DFT results

compound	symmetry	case	theory	remark	result
4H-SiC	P63mc	N on C's site next to S on C's site, 4H polytype, charge 0, spin 1/2, on the hexagonal site of C and the quasi-cubic site of C, about Cs symmetry, nucleus: C with 4 Si at 1.84 to 1.89 Å, 1.84 Å from the atom with the most spin	DD-PBE0 on HSE06 geometries	probably depends on the cell's size	atomic spin population (Voronoi partitioning) 0.030 electrons
monoclinic HfO2	P21/c	Ba on Hf's site next to W on Hf's site, charge -1, spin 1/2, about C1 symmetry, nucleus: Hf with 7 O at 2.06 to 2.19 Å, 3.24 Å from the atom with the most spin	DD-PBE0 on HSE06 geometries	-	atomic spin population (Voronoi partitioning) 0.004 electrons
HfSiO4	I41/amd	Sn on Hf's site, charge -1, spin 1/2, about D2d symmetry, nucleus: Sn with 8 O at 2.20 to 2.40 Å, part of the defect and with the most spin	HSE06	this charge is never the stable one	atomic spin population (Voronoi partitioning) 0.451 electrons; s-orbital spin population in the atom's PAW sphere 0.679 electrons; spin-up minus spin-down p occupation in the atom's PAW sphere 0.007 electrons; d-orbital spin population in the atom's PAW sphere -0.001 electrons
C	Fd-3m	B on C's site next to O on C's site, charge 0, spin 1/2, about Cs symmetry, nucleus: C with 4 C at 1.48 to 1.55 Å, 1.48 Å from the atom with the most spin	r²SCAN on HSE06 geometries	-	atomic spin population (Voronoi partitioning) -0.008 electrons
HfZrO4	Pc	F on O's site next to La on Hf's site, polar orthorhombic phase, Hf and Zr in alternate (001) planes, charge -1, spin 1/2, on the O site with 1 Hf and 2 Zr at a mean 2.11 Å, about C1 symmetry, nucleus: Hf with 7 O at 2.05 to 2.23 Å, 3.38 Å from the atom with the most spin	HSE06	-	atomic spin population (Voronoi partitioning) 0.016 electrons; s-orbital spin population in the atom's PAW sphere 0.001 electrons; d-orbital spin population in the atom's PAW sphere 0.015 electrons
wurtzite AlN	P63mc	Sr on Al's site, charge +2, spin 3/2, about Cs symmetry, nucleus: Al with 4 N at 1.84 to 1.91 Å, 1.91 Å from the atom with the most spin, mean of 4 alike	PBEsol on HSE06 geometries	the ground state is unsure	atomic spin population (Voronoi partitioning) -0.002 electrons
silicon-I	-	substitutional S atom neighboring a F interstitial defect, charge 0, spin 1/2, about Cs symmetry, nucleus: Si with 1 S at 2.31 Å and 3 Si at 2.33 to 2.36 Å, with the most spin, mean of 2 alike	HSE06	probably depends on the cell's size; sensitive to the k-mesh	atomic spin population (Voronoi partitioning) 0.067 electrons; s-orbital spin population in the atom's PAW sphere 0.001 electrons; spin-up minus spin-down p occupation in the atom's PAW sphere 0.019 electrons; d-orbital spin population in the atom's PAW sphere 0.001 electrons
m-zirconia	-	La-for-Zr substitution neighboring a Ta-for-Zr substitution, charge -1, spin 1/2, about C1 symmetry, nucleus: Zr with 7 O at 2.02 to 2.29 Å, 3.96 Å from the atom with the most spin	r²SCAN on HSE06 geometries	-	atomic spin population (Voronoi partitioning) 0.034 electrons
zinc-blende gallium phosphide	-	Ga-on-P antisite, charge +1, spin 3/2, about Td symmetry, nucleus: Ga with 4 P at 2.35 to 2.37 Å, 5.97 Å from the atom with the most spin, mean of 12 alike	PBEsol on HSE06 geometries	the ground state is unsure	atomic spin population (Voronoi partitioning) 0.018 electrons
alpha-alumina	R-3c	Mn-for-Al substitution, charge +1, spin 3/2, about C3 symmetry, nucleus: Al with 6 O at 1.85 to 1.97 Å, 3.49 Å from the atom with the most spin, mean of 3 alike	PBEsol on HSE06 geometries	-	atomic spin population (Voronoi partitioning) 0.002 electrons
α-quartz silica	P3221	Ir-for-Si substitution, charge -2, spin 1/2, about C1 symmetry, nucleus: Si with 4 O at 1.58 to 1.64 Å, 3.04 Å from the atom with the most spin	DD-PBE0 on HSE06 geometries	-	atomic spin population (Voronoi partitioning) 0.000 electrons
zinc-blende SiGe	-	Mn interstitial defect, an ordered alloy, charge +1, spin 2, about C3v symmetry, nucleus: Ge with 4 Si at 2.39 to 2.40 Å, 4.9 Å from the atom with the most spin, mean of 3 alike	PBEsol on HSE06 geometries	-	atomic spin population (Voronoi partitioning) 0.022 electrons